sodium beryllium tin chloride Na2BeSnCl6 in R3, No. 146
functional: r²SCAN + spin-orbit coupling
VB spin splitting: 3 meV
conduction-band spin splitting Δc: 50 meV
k-linear conduction-band spin-splitting coefficient: 0.25 eV Å

AmK3Sb2O6 in P-3m1, No. 164
functional: r2SCAN
calculated minimum direct band gap: 0.66 eV
calculated band-gap energy (incl. SOC): 0.20 eV

C11H15NO5 in P-1, No. 2
functional: r²SCAN+rVV10
electron effective mass mn* (density of states): 12 m_e
300 K effective density of conduction-band states NC: 1e+21 per cm³
splitting between the lowest and second-lowest conduction bands: 0.15 eV
mh: 4.9 m_e
density of states effective mass of holes: 7.6 m_e
Nv at room temperature: 5.2e+20 per cm³

thallium bismuth indium sulfide Tl3Bi2InS6 in C2/m, No. 12
functional: r²SCAN+rVV10
energy separation ΔE to the next valence band: 0.25 eV

intermetallic Ni2Pd in I4/mmm, No. 139
functional: r2SCAN
Re(ε) at 633 nm: -17
absorptive part ε2 of the complex permittivity for 633 nm light: 16

barium silver phosphide BaAgP in I4_1md, No. 109
functional: r²SCAN+rVV10
shortest Ag–P bond length: 2.57 Å
shortest Ba–Ag bond length: 3.39 Å

Cs2Rb5O2Cl3 in I4/mmm
functional: r²SCAN+rVV10
mh (∥ ab): 1.0 m_e

intermetallic ScRuPdAl in P4mm, No. 99
functional: r2SCAN
density of electronic states at εF: 0.27 per eV per atom